Calculated properties

At the PET-OMat-S (machine-learned potential) level, Ta2NbCo9 (P-3m1) shows a G_VRH of 116.7 GPa, a polycrystalline Young's modulus (Hill) of 296.9 GPa, a C11 of 402.1 GPa, a C12 of 139.3 GPa, a C13 of 111.2 GPa and a C33 of 427.4 GPa.
At the PET-OMat-S (machine-learned potential) level, AgCuAl3 (P3m1) shows a G_VRH of 20.98 GPa, a polycrystalline Young's modulus (Hill) of 58.31 GPa, a C11 of 131.0 GPa, a C12 of 81.49 GPa, a C13 of 56.44 GPa and a C33 of 143.9 GPa.